Computed values

Task: estimate the transition-state theory with Eckart tunneling on ωB97M-V//ωB97X-D3(BJ) result for the gas-phase reaction MoH2Cp2 + SiCl(OSiH3)3 → MoH2CpCl + Si(OSiH3)3(cyclo[CHCHCHCHCH]) (second reactant: a molecular model of a chloride; surface modeled: silica) (remark: not checked against measurements).
Answer: base-10 logarithm of the limiting high-pressure rate constant k∞ in cm³ molecule⁻¹ s⁻¹ at 100 °C -44.6, base-10 logarithm of the limiting high-pressure rate constant k∞ in cm³ molecule⁻¹ s⁻¹ at 200 °C -38.9, base-10 logarithm of the limiting high-pressure rate constant k∞ in cm³ molecule⁻¹ s⁻¹ at 300 °C -35.0 and base-10 logarithm of the limiting high-pressure rate constant k∞ in cm³ molecule⁻¹ s⁻¹ at 400 °C -32.3

Task: estimate the rev-vdW-DF2 result for Ni(Me-amd)2 adsorbed on Ni/Si-terminated NiSi(010) (axes b < a < c) (Me-amd: N,N'-dimethylacetamidinate) (remark: the surface itself rearranges; some starts fell apart, so it may be short-lived).
Answer: smallest bond length between Ni of the adsorbate and Si of the surface 2.20 Å, shortest adsorbate-surface Ni-Ni bond length 2.49 Å, smallest bond length between N of the adsorbate and Si of the surface 1.83 Å, smallest bond length between N of the adsorbate and Ni of the surface 2.03 Å, longest Ni-N bond length in the adsorbate 2.21 Å and longest C-N bond length in the adsorbate 1.48 Å

Task: estimate the HSE06 result for the Al–Fe complex (Al_Ga–Fe_Ga) in monoclinic gallium oxide (charge +1, spin 2, on the Ga site with 6 O at a mean 2.00 Å and the Ga site with 6 O at a mean 2.00 Å, about C1 symmetry, nucleus: O with 2 Ga at 1.84 to 1.94 Å and 1 Fe at 1.97 Å, 1.97 Å from the atom with the most spin) (remark: the ground state is unsure).
Answer: p-projected spin magnetization within the atom's PAW sphere 0.148 electrons

Task: estimate the HSE06 on r2SCAN geometries result for an In atom (bonded to 6 O; 3.57 Å from the defect) at an O vacancy holding one H (charge +1; as H on metal; the missing O was bonded to 1 In and 2 Ga; nearest metals Ga at 1.9 Å, Ga at 2.2 Å, In at 2.8 Å, In at 3.4 Å and In at 3.5 Å) in amorphous In-Ga-Zn oxide (In:Ga:Zn = 3:1:1) (remark: such values missed their lab check, which had only other elements; a learned potential made the glass).
Answer: indium-115 quadrupolar coupling C_Q 193 MHz

Task: estimate the r²SCAN result for an In atom (bonded to 5 O at 2.04 to 2.41 Å) in amorphous In-Zn-O with In:Zn = 5:1 (quenched sample no. 7, free of defects) (remark: such values missed their lab check, which had only other elements; a learned potential made the glass).
Answer: indium-115 quadrupolar coupling C_Q 153 MHz and ηQ 0.89

Q: What does optB86b-vdW give for an In2SeTe bilayer of GaSe-type layers in AbbA BccB stacking, the lower layer Se-In-In-Te and the upper Te-In-In-Se from the bottom (stacking sequence read from the bottom up, capital letters denote anions) (remark: not checked against measurements)?
A: The energy of the valence band top measured from the vacuum level above is -5.666 eV and the CBM energy referenced to the top-surface vacuum level is -4.851 eV.

Q: What does r²SCAN give for an Bi atom inserted into amorphous Ru50Ta50 (relaxed from the largest voids, site-averaged) (remark: not checked against measurements; a learned potential made the glass)?
A: The solution energy with respect to elemental bulk Bi is 2.40 eV.

Q: What does r²SCAN give for ZnSe (F-43m) with Ga replacing 1.56% of the Zn atoms (3.4×10²⁰ cm⁻³) (host at its undoped r2SCAN lattice constants, with an ordered array of neutral impurities) (remark: the same calculation in HSE06 missed its lab check)?
A: The optical effective mass change with SOC relative to the value without SOC (undoped host, rigid bands, equal electron count) is 0.0 %.